{"formula": "S in place of one Si atom 5.4 Å below the Si-terminated C49-TiSi2(021) surface", "case": "axes a < c < b", "xc": "rev-vdW-DF2", "remark": "this method missed its lab check on pure metals; the real surface would probably be partly covered by its own adatoms", "substitution energy (S taken from gaseous H2S minus H2, Si returned to solid Si) [eV]": 0.17}